First-principles data

| Formula | Symmetry | System | Theory | Combined contribution of all iridium atoms to the net spin magnetisation [electrons] | Combined contribution of all oxygen atoms to the net spin magnetisation [electrons] | Combined contribution of all tin atoms to the net spin magnetisation [electrons] |
|---|---|---|---|---|---|---|
| rutile tin dioxide | P42/mnm | point defect Ir_{Sn}, charge +2, spin 1/2, about D2h symmetry | DD-PBE0 on HSE06 geometries | 0.57 | 0.43 | 0.00 |